According to r2SCAN, La2ZnIn (1 1 0) [P4/mmm, no. 123] (8.0 Å film) has a density of states within about 0.2 eV of the Fermi energy of 0.960 states/eV per atom.
At the HSE06 level, the (100) surface of MgMo2Si2 [P4/mbm] (13.2 Å film) shows a density of states within about 0.2 eV of the Fermi energy of 0.368 states/eV per atom.
According to BEEF-vdW, the (001) surface of CoPd2Ni5 [Immm] (15.0 Å film) has a density of states within about 0.2 eV of the Fermi energy of 1.371 states/eV per atom, a spin polarization ratio near the Fermi energy of -74.52 % and a largest atomic spin magnetic moment of 1.729 Bohr magnetons.
According to r2SCAN+SOC, LaYRhCu (1 1 0) [F-43m, no. 216] (7.4 Å film) (remark: doubtful) has a density of states within about 0.2 eV of the Fermi energy of 0.784 states/eV per atom.
At the PBEsol level, TiNb2 [Cmcm] shows a density of states within about 0.2 eV of the Fermi energy of 1.526 states/eV per atom.
At the HSE06 level, a film, in (0001) orientation, of Pt3Zn2 (about 11 Å thick ({111} on the underlying cubic axes), with Ni for the outermost Pt) shows a density of states within about 0.2 eV of the Fermi energy of 0.448 states/eV per atom.
According to rev-vdW-DF2, Ca2PtAu (0 1 0) [Amm2, no. 38] (5.8 Å film) has a density of states within about 0.2 eV of the Fermi energy of 0.457 states/eV per atom.
According to PBEsol, MoRuAl4 (0 1 0) [Cmmm, no. 65] (8.5 Å film) has a density of states within about 0.2 eV of the Fermi energy of 0.276 states/eV per atom.
At the r2SCAN+SOC level, the (11-20) surface of Mg2ScPd2 [P-3m1] (9.0 Å film) shows a density of states within about 0.2 eV of the Fermi energy of 0.554 states/eV per atom.
According to WC, MgScHfFe (1 1 0) [P4mm, no. 99] (4.3 Å film) has a density of states within about 0.2 eV of the Fermi energy of 0.918 states/eV per atom.
At the AM05 level, C11b Ti2Pd shows a density of states within about 0.2 eV of the Fermi energy of 0.649 states/eV per atom and a ⟨vF⟩ of 4.074 10⁵ m/s.
According to PBEsol, CuO (1 0 0) [I4/m, no. 87] (10.3 Å film) has a density of states within about 0.2 eV of the Fermi energy of 0.593 states/eV per atom.
At the PBEsol level, Hf2Ti2C3N (11-20) [R-3m, no. 166] (4.7 Å film) shows a density of states within about 0.2 eV of the Fermi energy of 0.428 states/eV per atom.
At the PBEsol level, MnAlB [C2/m, no. 12] shows a density of states within about 0.2 eV of the Fermi energy of 0.228 states/eV per atom, a VRH shear modulus G of 134.2 GPa, a Hill Young's modulus EH of 328.0 GPa, a polycrystalline Poisson's ratio ν (Hill average) of 0.222, a longitudinal wave velocity of the polycrystalline aggregate of 8.648 km/s and a polycrystalline shear wave velocity of 5.170 km/s.
According to HSE06, SrRuSi2 [P21/m, no. 11] has a density of states within about 0.2 eV of the Fermi energy of 0.337 states/eV per atom.
According to HSE06, Ba2Mg6In (1 0 0) [C2/m, no. 12] (21.2 Å film) (remark: doubtful) has a density of states within about 0.2 eV of the Fermi energy of 0.499 states/eV per atom.
At the N12 level, YPtAg2 (1 0 0) [I4/mmm, no. 139] (8.0 Å film) shows a density of states within about 0.2 eV of the Fermi energy of 0.525 states/eV per atom.
At the HISS level, NbPt2Pd6 (0 0 1) [C2/m, no. 12] (11.8 Å film) shows a density of states within about 0.2 eV of the Fermi energy of 0.490 states/eV per atom.
According to TM, ScCr2Te4 [C2/m, no. 12] has a density of states within about 0.2 eV of the Fermi energy of 0.448 states/eV per atom, a spin polarization ratio near the Fermi energy of 84.04 % and a largest atomic spin magnetic moment of 3.404 Bohr magnetons.
According to PBEsol, Pd2Au2Al (0 0 1) [I4/mmm, no. 139] (9.0 Å film) has a density of states within about 0.2 eV of the Fermi energy of 0.292 states/eV per atom.
According to PBEsol, the (010) surface of BaCu2Al [Pmmn] (3.5 Å film) (remark: doubtful) has a density of states within about 0.2 eV of the Fermi energy of 0.796 states/eV per atom.
According to HSEsol, SnCoGe (1 1 0) [F-43m, no. 216] (18.7 Å film) has a density of states within about 0.2 eV of the Fermi energy of 0.402 states/eV per atom.
At the HSE12s level, Sc4ZrNi5 (1 0 1) [P4/mmm, no. 123] (12.2 Å film) shows a density of states within about 0.2 eV of the Fermi energy of 0.571 states/eV per atom.
According to PBEsol, TiAgAl2 (1 0 0) [I-4m2, no. 119] (5.8 Å film) has a density of states within about 0.2 eV of the Fermi energy of 0.994 states/eV per atom.